Simulation summary

According to r2SCAN+U, Fe2O3 (iron(III) oxide) in Cmc21 has a μ₀M (noncollinearity allowed) of 0.00 T and a net moment per magnetic atom from an unconstrained noncollinear calculation of 0.00 μB.
According to r2SCAN+U, O24Ti5V14 in P-3m1 has a μ₀M (noncollinearity allowed) of 0.00 T and an E_FM − E_min (minimum over collinear and non-collinear orders) of 234 meV per magnetic atom.